{"formula": "ordered Ba0.5Sr0.5TiO3", "sg": "P4mm", "case": "neutral V_Ti center (5-fold site), 30 atoms per supercell", "xc": "GGA-PBE", "mean outward shift of the defect site's first shell of neighbours [Å]": 0.162, "largest shift of a host atom [Å]": 0.243}
{"formula": "In3Al2P5", "sg": "Cm", "case": "neutral Al vacancy (site 1 of 2), 30-atom cell", "xc": "GGA-PBE", "mean outward shift of the defect site's first shell of neighbours [Å]": 0.092, "largest shift of a host atom [Å]": 0.153}
{"formula": "ordered Ge0.5Sn0.5O2", "sg": "Pmn21", "case": "neutral V_O center (next to 3 Ge), 24 atoms per supercell", "xc": "GGA-PBEsol", "mean outward shift of the defect site's first shell of neighbours [Å]": -0.002, "largest shift of a host atom [Å]": 0.165}
{"formula": "ordered Sn0.5Si0.5C", "sg": "P3m1", "case": "neutral V_Si center (site 1 of 3), 36 atoms per supercell", "xc": "GGA-PBEsol", "mean outward shift of the defect site's first shell of neighbours [Å]": 0.358, "largest shift of a host atom [Å]": 0.497}
{"formula": "akdalaite (HAl5O8)", "case": "neutral V_O center (site 4 of 4), 28 atoms per supercell", "xc": "r²SCAN", "mean outward shift of the defect site's first shell of neighbours [Å]": -0.058, "largest shift of a host atom [Å]": 0.183}
{"formula": "ordered Sn0.5GeSi1.5N4", "sg": "Pm", "case": "neutral V_Si center (site 1 of 3), 28 atoms per supercell", "xc": "GGA-PBE", "mean outward shift of the defect site's first shell of neighbours [Å]": -0.373, "largest shift of a host atom [Å]": 1.644}
{"formula": "CoNiCu2Al6", "sg": "P3m1", "case": "neutral Al vacancy (next to 6 Al, 4 Cu and 1 Ni), 30-atom cell", "xc": "GGA-PBEsol", "mean outward shift of the defect site's first shell of neighbours [Å]": -0.035, "largest shift of a host atom [Å]": 0.118}
{"formula": "Mg4SnGeSi2N8", "sg": "P1", "case": "neutral Mg vacancy (site 2 of 4), 32-atom cell", "xc": "GGA-PBEsol", "mean outward shift of the defect site's first shell of neighbours [Å]": 0.090, "largest shift of a host atom [Å]": 0.217}
{"formula": "NbMoSe3Te", "sg": "P3m1", "case": "neutral V_Se center (site 2 of 3), 24 atoms per supercell", "xc": "r²SCAN+D3(BJ)", "remark": "doubtful: a reported test of magnetic order or of stability may not show what is said of it", "mean outward shift of the defect site's first shell of neighbours [Å]": 0.216, "largest shift of a host atom [Å]": 0.294}
{"formula": "CuZn", "sg": "R-3m", "case": "neutral Zn_Cu center, 32 atoms per supercell", "xc": "GGA-PBEsol", "mean outward shift of the defect site's first shell of neighbours [Å]": 0.020, "largest shift of a host atom [Å]": 0.039}
{"formula": "Ge4Si3C", "sg": "P3m1", "case": "neutral Ge_Si center (site 3 of 3), 32 atoms per supercell", "xc": "GGA-PBE", "mean outward shift of the defect site's first shell of neighbours [Å]": 0.035, "largest shift of a host atom [Å]": 0.038}
{"formula": "ordered W0.5Mo0.5", "sg": "Cmmm", "case": "neutral V_Mo center, 32 atoms per supercell", "xc": "GGA-PBE", "mean outward shift of the defect site's first shell of neighbours [Å]": -0.018, "largest shift of a host atom [Å]": 0.029}
{"formula": "YSc2AlN4", "sg": "R3m", "case": "neutral V_Sc center (site 2 of 2), 32 atoms per supercell", "xc": "GGA-PBEsol", "mean outward shift of the defect site's first shell of neighbours [Å]": 0.112, "largest shift of a host atom [Å]": 0.126}
{"formula": "Ni2PAs", "sg": "C2/m", "case": "neutral As vacancy, 32-atom cell", "xc": "GGA-PBEsol", "mean outward shift of the defect site's first shell of neighbours [Å]": 0.138, "largest shift of a host atom [Å]": 0.183}
{"formula": "Mn6FeCu", "sg": "Pm-3", "case": "neutral Fe-on-Cu antisite, 32-atom cell", "xc": "GGA-PBE", "remark": "doubtful", "mean outward shift of the defect site's first shell of neighbours [Å]": -0.022, "largest shift of a host atom [Å]": 0.028}
{"formula": "Cs2CdPbF6", "sg": "Fm-3m", "case": "neutral V_Cd center, 40 atoms per supercell", "xc": "GGA-PBEsol", "mean outward shift of the defect site's first shell of neighbours [Å]": 0.179, "largest shift of a host atom [Å]": 0.213}
{"formula": "InAlO3", "sg": "P63/mmc", "case": "neutral V_Al center, 30 atoms per supercell", "xc": "GGA-PBE", "mean outward shift of the defect site's first shell of neighbours [Å]": 0.210, "largest shift of a host atom [Å]": 0.256}
{"formula": "WGeSi", "sg": "I4mm", "case": "neutral Ge-on-Si antisite, 27-atom cell", "xc": "GGA-PBEsol", "mean outward shift of the defect site's first shell of neighbours [Å]": 0.019, "largest shift of a host atom [Å]": 0.023}
{"formula": "CaBe2Ge2", "sg": "P4/nmm", "case": "neutral Be_Ge center (4-fold site), 30 atoms per supercell", "xc": "GGA-PBE", "mean outward shift of the defect site's first shell of neighbours [Å]": -0.060, "largest shift of a host atom [Å]": 0.182}
{"formula": "Pb3O4", "sg": "P42/mbc", "case": "neutral Pb vacancy (3-fold site), 28-atom cell", "xc": "GGA-PBEsol", "mean outward shift of the defect site's first shell of neighbours [Å]": -0.100, "largest shift of a host atom [Å]": 1.278}
{"formula": "Ba2SrTi3O9", "sg": "Amm2", "case": "neutral V_O center (site 1 of 6), 30 atoms per supercell", "xc": "GGA-PBEsol", "mean outward shift of the defect site's first shell of neighbours [Å]": 0.170, "largest shift of a host atom [Å]": 0.245}
{"formula": "ordered W0.75Mo0.25SSe", "sg": "Pmm2", "case": "neutral V_Se center (next to 1 Mo and 2 W), 24 atoms per supercell", "xc": "PBE+D3(BJ)", "mean outward shift of the defect site's first shell of neighbours [Å]": -0.068, "largest shift of a host atom [Å]": 0.087}
{"formula": "ordered Cd0.6Hg0.4S", "sg": "R3m", "case": "neutral V_Cd center (site 3 of 3), 30 atoms per supercell", "xc": "r²SCAN", "mean outward shift of the defect site's first shell of neighbours [Å]": -0.111, "largest shift of a host atom [Å]": 0.216}
{"formula": "In3AsSb2", "sg": "P3m1", "case": "neutral In vacancy (next to 4 Sb), 24-atom cell", "xc": "GGA-PBEsol", "mean outward shift of the defect site's first shell of neighbours [Å]": -0.484, "largest shift of a host atom [Å]": 0.550}